Calculated properties

CO2(ads) → CO(ads) + O(ads) on the Ir(100) surface by rev-vdW-DF2 → dTS(C-O), breaking bond 1.71 Å, imaginary frequency of the transition state (magnitude, rigid slab) 366 cm⁻¹, net atomic Bader charges summed over the adsorbate in the transition state -0.79 e, ZPE difference between transition state and initial state -0.05 eV
CH2C(O)CHC(O)O(ads) → CH2C(O)CHCO(ads) + O(ads) on the Rh(100) surface by rev-vdW-DF2 → dTS(C-O), breaking bond 2.13 Å, imaginary frequency of the transition state (magnitude, rigid slab) 296 cm⁻¹, net atomic Bader charges summed over the adsorbate in the transition state -1.30 e, ZPE difference between transition state and initial state -0.07 eV